Simulation summary

Crystal  Space group  System  Method  WF [eV]
BaMg5Tl2  Immm  (121) surface plane  r2SCAN  3.59
Y2Mo3Si4  P2_1/c  (011) surface plane  r2SCAN  3.44
ZrCuSi2  P4/nmm  (102) surface plane  r2SCAN  4.38
vanadium diarsenide  C2/m  (40-1) surface plane  r2SCAN  4.84
Y2Ga7  C2/m  (001) surface  r2SCAN  4.72
CaAuGa  Pnma  (210) surface plane  r2SCAN  3.30
Cu2Al3  P-3m1  (01-12) surface  r2SCAN  4.59
VPd2  Immm  (013) surface  r2SCAN  4.57
ordered Hf0.5Zr0.5N  P4/mmm  (110) surface plane  r2SCAN  2.10
Ti8W7  P42/mnm  (100) surface  r2SCAN  3.65
Cu4Al  P2_13  (210) surface plane  r2SCAN  4.53
Zr2Ga3  Fdd2  (100) surface  r2SCAN  3.87